crystal & space group & system & method & result \\
\hline
ordered Ga$_{0.5}$Al$_{0.5}$P$_{0.25}$Sb$_{0.75}$ & P1, triclinic & - & hybrid DFT (HSE06) & lattice constant a 5.979 Å; lattice constant b 5.979 Å; lattice constant c 7.308 Å; density 4.595 g/cm³; mean distance to the nearest neighbour 2.495 Å \\
XeF4 & I4/m & - & HSE06+D3 & computed smallest direct gap 5.379 eV \\
LaVSe$_4$ & I4$_1$/a, tetragonal & - & optPBE-vdW & computed band gap 0.40 eV \\
BaVCoP$_2$ & I-4m2, tetragonal & pressure: 1.5 GPa & DFT-PBEsol & net magnetic moment 0.09 μB per atom \\
LiVSe$_2$ & R3m, rhombohedral & - & DFT (LDA) & lowest optical phonon at the zone centre (negative if imaginary) 156.8 cm⁻¹ \\
Mg$_4$NiRhPd$_2$Sb$_4$ & I222, orthorhombic & - & PET-OMat-S (machine-learned potential) & volume 20.0 Å³ per atom \\
SrPd$_2$Si$_2$ & P4/nmm, tetragonal & +3.38% shear, axes [001] and [110] & DFT-PBEsol & density of states within about 0.2 eV of the Fermi level 0.456 states/eV per atom; energy relative to the unstrained cell 3.688 meV/atom; shear stress 1.942 GPa \\
Rh$_3$ReAs$_4$ & Pm, monoclinic & +2% (001) biaxial strain, out-of-plane dimension fixed & r2SCAN+SOC & density of states within about 0.2 eV of the Fermi level 0.502 states/eV per atom \\